baddeleyite-type HfO2, C_O–Sn_Hf pair, charge state -2, at the O site coordinated by 4 Hf at 2.14–2.25 Å | r²SCAN | Bader charge of one Hf atom 2.9 Å from the defect center: 2.54 e | Bader charge of one O atom 3.1 Å from the defect center: -1.30 e | Bader charge of one O atom 3.2 Å from the defect center: -1.29 e | Bader charge of one O atom 3.3 Å from the defect center: -1.30 e | Bader charge of one O atom 3.4 Å from the defect center: -1.29 e | Bader charge of one O atom 3.5 Å from the defect center: -1.35 e
α-cristobalite SiO2(101) with 4.9 single silanols per nm², Hf atom (in C6H20HfLaN3O2; bonded to O and 3 N) of the adsorbed product of the step La-O-H* + Hf(NMe2)4 → La-O-Hf(NMe2)3* + HNMe2 (earlier: LaCp3 binds at O-H and loses Cp as CpH, then H2O replaces the grafted group's Cp with OH, releasing CpH (twice)), coverage 0.61 per nm² | r2SCAN on r2SCAN+rVV10 geometries (remark: the product may have lower forms; less sure, as electrons probably drifted into a level that the hole pulls down) | Bader atomic charge q(Hf) in the core-hole final state, hole charge counted: 2.37 e | increase in the adsorbate's Bader electron population with the core hole (an overestimate of the charge transfer): 0.10